Simulation summary

compound & case & functional & remark & result \\
\hline
CH₃CH₂CH₂CH on Co/Si-terminated CoSi₂(110) & - & rev-vdW-DF2 & - & nearest-neighbour C_ads–Si_surf distance 1.93 Å; length of the longest C-C bond within the adsorbed species 1.53 Å \\
CH3 adsorbed on Si-terminated PtSi(011) (axes b < a < c) precovered with 3.8 CH2CHCH2 per nm² & 1.58 nm² cell & rev-vdW-DF2 & - & nearest-neighbour C_ads–Si_surf distance 1.90 Å; C-H bond length of the adsorbed species 1.10 Å \\
HCN on Si-terminated NbSi₂(101̄2) with 2.0 N atoms per nm² preadsorbed & supercell area of 1.53 nm² & rev-vdW-DF2 & the surface itself rearranges; the search may have missed a lower arrangement of the layer & nearest-neighbour C_ads–Si_surf distance 1.87 Å; nearest-neighbour C_ads–Nb_surf distance 2.36 Å; nearest-neighbour N_ads–Si_surf distance 1.81 Å; nearest-neighbour N_ads–Nb_surf distance 2.27 Å; C-H bond length of the adsorbed species 1.10 Å; C-N bond length of the adsorbed species 1.41 Å \\